HfPd4Au5 (space group P-1) was studied in r2SCAN, where its DOS at the Fermi level (SOC included) equals 0.35 per eV per atom. Within r2SCAN+rVV10, Tl6I5F (space group C2/m) is found to have an average QTAIM atomic volume of Tl of 31.4 Å3, an average QTAIM atomic volume of I of 47.1 Å3 and an average QTAIM atomic volume of F of 15.8 Å3. Ti3Ru5P4 (space group Pm) was studied in HSE06, where its calculated band gap equals 0.00 eV. Within r2SCAN+U, LiMoO2 (space group R-3m) is found to have a calculated lowest direct bandgap of 3.56 eV. Within r2SCAN+U, NiRuTeO6 (space group P-31c) is found to have an average QTAIM atomic volume of Ni of 9.4 Å3, an average QTAIM atomic volume of Ru of 10.5 Å3, an average QTAIM atomic volume of Te of 9.0 Å3 and an average QTAIM atomic volume of O of 11.7 Å3. RaBe2N2 (space group I4/mcm) was studied in r2SCAN shifted to the HSE06 gap, where its calculated excess of the optical onset over the energy gap equals 0.58 eV, its lowest photon energy with direct absorption coefficient α_dir ≥ 10 μm⁻¹ equals 3.02 eV, its α_direct at λ = 589 nm equals 0.66 per μm and its ideal solar cell efficiency η (thickness L = 0.5 μm, direct absorption) equals 15.2 %. Within r2SCAN+rVV10, SnSb4Te7 (space group P-3m1) is found to have a compression modulus of 33 GPa. SrTa2F11 (space group Ibam) was studied in HSE06, where its calculated band gap equals 0.00 eV. YScZn2Sn2 (space group P63/mmc) was studied in r2SCAN, where its C11 equals 153 GPa, its C12 equals 55.4 GPa, its C13 equals 46.0 GPa, its C33 equals 85.9 GPa and its C44 equals 57.5 GPa. Nb4SnB2As (space group P-6m2) was studied in r2SCAN, where its reflectance dip wavelength equals 400 nm and its reflectance at the dip minimum equals 45 %. LiCoAsO4 (space group P21/m) was studied in r2SCAN+U shifted to the HSE06 gap, where its RI at 589 nm (vibration direction 55° from a) equals 1.85, its refractive index n along [010] at λ = 589 nm equals 1.86 and its n(589 nm) at 32° from c equals 1.90. Within HSE06, AcAsSe (space group P4/nmm) is found to have a calculated band gap of 0.00 eV.